DFT results

1. amorphous InGaZnO4 (cooled at 270 K/ps), Zn atom (bonded to 4 O; 2.78 Å from the defect) at interstitial H (charge +1; as a hydroxyl; nearest metals In at 2.7 Å, Zn at 2.8 Å, In at 2.8 Å, In at 3.1 Å and In at 3.1 Å): DFT-r2SCAN (remark: such values missed their lab check; a learned potential made the glass; includes a lasting rearrangement of the glass) nuclear quadrupole coupling constant C_Q of ⁶⁷Zn 24.9 MHz, electric field gradient asymmetry parameter 0.73